Cu2Mg(PO4)2 [P1, No. 1], absolute temperature 300 K by r²SCAN => κL 5.9 W/(m K), lattice contribution to thermal conductivity in the isotopically pure limit 6.0 W/(m K), lattice thermal conductivity at a crystallite size of 100 nm 3.9 W/(m K), lattice contribution to the thermal diffusivity 2.4 mm²/s, isochoric heat capacity per unit volume 2.52 MJ/(m³ K), heat-capacity-weighted anharmonic phonon linewidth as a percentage of frequency 1.8
fluornatrocoulsellite (Na3CaMg3AlF14) by r²SCAN => highest polar LO phonon frequency 669 cm⁻¹
TiTaC2 [R-3m, No. 166] by r²SCAN => superconducting energy gap 0.47 meV, relative variation of the superconducting energy gap Δ 39 %, London penetration depth λL 38 nm, coherence length ξ 220 nm, phonon-enhanced Sommerfeld coefficient 4.1 mJ/(K² mol of formula units), density of states at the Fermi level for both spins 0.28 per eV per atom
BaCdPF [P4/nmm, No. 129], absolute temperature 300 K by r²SCAN => upper cut-off frequency enclosing 50% of the integrated spectral thermal conductivity κ(ω) 49 cm⁻¹, upper cut-off frequency enclosing 90% of the integrated spectral thermal conductivity κ(ω) 103 cm⁻¹
NbCoGe [F-43m, No. 216] by r²SCAN => highest polar LO phonon frequency 349 cm⁻¹
Rb8I4Br3Cl [R-3m, No. 166] by r²SCAN+rVV10 => average self-force constant of Rb 28 N/m, average self-force constant of I 29 N/m, average self-force constant of Br 28 N/m, average self-force constant of Cl 22 N/m
Sr4O(SeO3)Se2 [Pm, No. 6] by r²SCAN (remark: signs depend on the cell's orientation) => piezoelectric charge constant (d31) -3.3 pC/N, piezoelectric charge constant (d32) -21.1 pC/N, piezoelectric charge constant (d33) 23.4 pC/N, piezoelectric charge constant (d35) 5.1 pC/N
BiAlTe3 [P21/m, No. 11] by r²SCAN+rVV10 => highest lattice vibrational frequency 395 cm⁻¹